Simulation summary

[rev-vdW-DF2] titanium oxide (TiO₃) (space group Cmcm) (remark: doubtful): conduction-band effective mass = 3.04 m_e